Q: What does RPBE-D3//r2SCAN+rVV10 give for HfCp2Cl2 adsorbed on amorphous SiO2 with 4.1 F per nm² (coverage 0.69 per nm², intact) (remark: not checked against measurements; one small patch, and a learned potential made the glass; the surface is metastable, as it has a lower form)?
A: The adsorption energy (negative if bound) is -0.69 eV.